Computed values

NbCd3 (space group Pm-3m) was studied in DFT (r2SCAN), where its D_calc equals 9.163 g/cm³, its mean nearest-neighbour distance equals 3.021 Å, its a equals 4.272 Å and its ⟨d⟩ from the Cd site to its 12 NNs equals 3.021 Å. When it is measured, a = 4.215 Å (ordered Cu3Au type).

In5NP3As (space group Imm2) (-2% uniaxial strain along [100]) was studied in HISS+SOC, where its calculated energy band gap equals 0.76 eV.

TaNbWMo (space group I4/mmm) ((001)-plane biaxial strain: -1%) was studied in DFT (r2SCAN), where its lowest Γ-point phonon frequency excluding acoustic modes (imaginary reported as negative) equals 121.8 1/cm.

B7NP6 (space group I-4m2) was studied in hybrid DFT (HSE06), where its calculated energy band gap equals 1.28 eV.